Calculated properties

According to r2SCAN+rVV10, against HSE06's band edges, a N-for-S substitution in CdI2-type silicon(IV) sulfide has an acceptor level above the VBM of 1.07 eV and a deepest defect level measured from the nearest band edge of 1.07 eV.